| crystal | symmetry | case | functional | CBM depth below vacuum [eV] |
|---|---|---|---|---|
| triclinic MnCu₆La₄S₁₀ | P1̄ | (11̄3) slab, terminated by 2 S, with La beneath, from the bulk band edges | DFT (r2SCAN) | 2.8 |